Calculated properties

compound  case  functional  remark  reaction energy to the adsorbed products, relative to the separated reactants [eV]
bare Ru(0001)  reaction Ru(dmbd)(CO)3 → Ru(dmbd)(CO)2* + CO* (Ru(dmbd)(CO)3 = tricarbonyl(2,3-dimethylbutadiene)ruthenium) at a full inhibitor layer of trimethoxy(propyl)silane (bound by Si(nPr)(OMe)3 → SiC6H15O3* + ½ H2; 1.9 per nm²), 1.57 nm² cell  rev-vdW-DF2//r²SCAN+rVV10  not checked against measurements; the inhibitors move aside, over an unknown barrier  -0.83